First-principles data

| Compound | Case | Method | Harmonic wavenumber [cm⁻¹] |
|---|---|---|---|
| Ga1 N1 | Be_i–B_Ga, charge 0, C1 but nearly Cs symmetry, local vibrational mode: the 3rd highest of 13 | RPBE at r2SCAN's lattice | 936 |